First-principles data

When Ba2InO3Br [P4/nmm] is calculated with MS1, the orientationally averaged effective hole mass (harmonic average) is 0.863 m₀.
We ran PBEsol on PbTl2MoWO8 [R3m] (remark: doubtful) and found that its orientationally averaged effective hole mass (harmonic average) is 1.318 m₀.
We ran r²SCAN+D3(BJ) on CBrN [R3m, #160] and found that its orientationally averaged effective hole mass (harmonic average) is 1.657 m₀, its G_VRH is 5.92 GPa, its Hill Young's modulus EH is 15.05 GPa, its C11 is 13.03 GPa and its C12 is 4.57 GPa.
When C4H6N6O3 [C2/c, #15] (under 2 GPa) is calculated with r²SCAN+D3(BJ), the orientationally averaged effective hole mass (harmonic average) is 3.559 m₀.
When C12H30I4N2 [C2/m, #12] is calculated with HSE06 (remark: doubtful), the orientationally averaged effective hole mass (harmonic average) is 3.341 m₀.
When As2SSe2 [C2/m, #12] (under 1 GPa) is calculated with rev-vdW-DF2, the orientationally averaged effective hole mass (harmonic average) is 0.387 m₀ and the median optical transition energy is 2.341 eV.
When C10H10Cl2HgN6O2 [P-1, #2] (under 1.5 GPa) is calculated with HSE06+D3(BJ) (remark: doubtful), the orientationally averaged effective hole mass (harmonic average) is 1.507 m₀.
We ran r2SCAN on YNaCl2Br2 [R3m, #160] and found that its orientationally averaged effective hole mass (harmonic average) is 0.997 m₀.
When C2H8ZnN2O4Te2 [P21/c] (at 8 GPa) is calculated with r²SCAN+rVV10 (remark: doubtful), the orientationally averaged effective hole mass (harmonic average) is 0.823 m₀.
When C2Br3N [Cmc21] (at 3 GPa) is calculated with r²SCAN+D3(BJ), the orientationally averaged effective hole mass (harmonic average) is 1.161 m₀.
We ran PBEsol on GaCd2AgTe4 [I-42m, #121] and found that its orientationally averaged effective hole mass (harmonic average) is 0.129 m₀.
We ran r²SCAN+D3(BJ) on Al2TeSe4 [C2/m] (on the lattice of Ga2TeSe4) and found that its orientationally averaged effective hole mass (harmonic average) is 0.691 m₀.
We ran GLLB-SC on Sr2SiGeH12 [R-3m, #166] (+2.4% biaxial strain parallel to (0001)) and found that its orientationally averaged effective hole mass (harmonic average) is 1.077 m₀.
When CdMgSi2As4 [I-4, #82] is calculated with M11-L, the orientationally averaged effective hole mass (harmonic average) is 0.314 m₀.
We ran optPBE-vdW on C2H6O6 [P21/c, #14] (remark: doubtful: it relaxed to a cell whose proportions differ from the given one's by over 8%) and found that its orientationally averaged effective hole mass (harmonic average) is 3.180 m₀.
We ran rev-vdW-DF2 on Bi4Te3S3 [Cm, #8] and found that its orientationally averaged effective hole mass (harmonic average) is 0.228 m₀.
When GaIn3Te2S2 [F222, #22] is calculated with r2SCAN (remark: doubtful: the gap is so narrow that the bands may be inverted), the orientationally averaged effective hole mass (harmonic average) is 0.336 m₀.
When K4CuAgSbBi [Cm, #8] is calculated with PBEsol, the orientationally averaged effective hole mass (harmonic average) is 1.312 m₀.
When SnLi2GeS4 [Cm, #8] (-0.5% biaxial strain parallel to (100)) is calculated with SCAN+rVV10 (remark: doubtful), the orientationally averaged effective hole mass (harmonic average) is 0.643 m₀.
We ran PBEsol on Ca2BiTaO6 [C2/m] and found that its orientationally averaged effective hole mass (harmonic average) is 0.567 m₀, its G_VRH is 56.56 GPa, its Hill Young's modulus EH is 149.8 GPa, its ν (Hill average) is 0.324 and its vL (polycrystal) is 5.651 km s⁻¹.
We ran PBEsol on BePbSTe [I-4m2, #119] and found that its orientationally averaged effective hole mass (harmonic average) is 0.350 m₀.
When PdRb2H6 [Fm-3m, #225] (+0.5% biaxial strain parallel to (001)) is calculated with vdW-DF-C09 (remark: doubtful), the orientationally averaged effective hole mass (harmonic average) is 2.469 m₀.
We ran PBEsol on AuCuCs4As2 [C2/m, #12] and found that its orientationally averaged effective hole mass (harmonic average) is 0.860 m₀.
We ran PBEsol on KFeSe2 [C2/c] (-1.5% biaxial strain in the (001) plane) (remark: doubtful: the gap is so narrow that the bands may be inverted) and found that its orientationally averaged effective hole mass (harmonic average) is 0.925 m₀.